Computed values

Within LAK on r2SCAN geometries, Hg-doped GaAs (F-43m, 6.25% of Ga sites substituted, 1.4×10²¹ cm⁻³) (without spin-orbit coupling, periodic arrangement of neutral dopant atoms, undoped bulk r2SCAN cell dimensions) (remark: the same calculation in HSE06 missed its lab check) is found to have a rise of the absorption edge (undoped host with as many holes in rigid bands) of 0.627 eV, an optical effective mass (undoped host with as many holes in rigid bands) of 0.453 m_e and a unscreened plasma energy (undoped host with as many holes in rigid bands) of 2.05 eV.
Si_In-substituted γ-InSe (R3m) at an Si fraction of 6.25% on the In site, 1.1×10²¹ cm⁻³ (bulk layered material, dopants in the neutral charge state, periodically repeated, on the site beside 3 Se and 1 In above the midplane of its layer (along z), pristine-host r2SCAN+rVV10 cell, 3m point symmetry, without SOC) was studied in r2SCAN on r2SCAN+rVV10 geometries (remark: the same calculation in HSE06 missed its lab check; another form is close in energy, and other methods may prefer it), where its rise of the absorption edge (undoped host with as many electrons in rigid bands) equals 0.989 eV, its optical effective mass (undoped host with as many electrons in rigid bands) equals 0.403 m_e and its unscreened plasma energy (undoped host with as many electrons in rigid bands) equals 1.90 eV.
cubic In2O3 (Ia-3) doped with 1.9×10²¹ cm⁻³ Ce (6.25% of the In sites) (neutral dopants periodically arranged on sites of symmetry 2 with 6-fold oxygen coordination, undoped lattice constants from r2SCAN, SOC omitted) was studied in r2SCAN (remark: the same calculation in HSE06 missed its lab check; another form is close in energy, and other methods may prefer it; dopant states pin the Fermi level, so the carrier count is an estimate), where its rise of the absorption edge (undoped host with as many electrons in rigid bands) equals 1.018 eV, its optical effective mass (undoped host with as many electrons in rigid bands) equals 0.356 m_e and its unscreened plasma energy (undoped host with as many electrons in rigid bands) equals 1.61 eV.
Within LAK on r2SCAN geometries, Al-doped wurtzite CdS (P6₃mc) with Al on 1.39% of the Cd sites (2.8×10²⁰ cm⁻³) (neutral dopants in a periodic supercell, lattice constants fixed at the undoped r2SCAN+rVV10 values, without SOC) (remark: the same calculation in HSE06 missed its lab check) is found to have a rise of the absorption edge (undoped host with as many electrons in rigid bands) of 0.715 eV, an optical effective mass (undoped host with as many electrons in rigid bands) of 0.317 m_e and a unscreened plasma energy (undoped host with as many electrons in rigid bands) of 1.10 eV.
Within LAK on r2SCAN geometries, GaAlAs2 (space group P-4m2) in which Cd replaces 6.25% of the Ga atoms (6.8×10²⁰ cm⁻³) (non-SOC calculation, ordered alloy host at its undoped r2SCAN lattice constants, periodic neutral impurity array) (remark: the same calculation in HSE06 missed its lab check) is found to have a rise of the absorption edge (undoped host with as many holes in rigid bands) of 0.220 eV, an optical effective mass (undoped host with as many holes in rigid bands) of 0.498 m_e and a unscreened plasma energy (undoped host with as many holes in rigid bands) of 1.38 eV.
MgZnO2:Si (space group Pmc2₁) with Si substituting 6.25% of Zn, [Si_Zn] = 1.3×10²¹ cm⁻³ (non-SOC calculation, ordered alloy host at its undoped r2SCAN lattice constants, periodic neutral impurity array) was studied in HSE06 on r2SCAN geometries (remark: this method missed its lab check), where its rise of the absorption edge (undoped host with as many electrons in rigid bands) equals 1.617 eV, its optical effective mass (undoped host with as many electrons in rigid bands) equals 0.575 m_e and its unscreened plasma energy (undoped host with as many electrons in rigid bands) equals 2.52 eV.
CdTe (F-43m) with As on 3.12% of the Te sites (4.5×10²⁰ cm⁻³) (periodic array of neutral dopants, at the undoped r2SCAN+rVV10 lattice, no spin-orbit coupling) was studied in LAK on r2SCAN geometries (remark: the same calculation in HSE06 missed its lab check), where its rise of the absorption edge (undoped host with as many holes in rigid bands) equals 0.250 eV, its optical effective mass (undoped host with as many holes in rigid bands) equals 0.619 m_e and its unscreened plasma energy (undoped host with as many holes in rigid bands) equals 1.00 eV.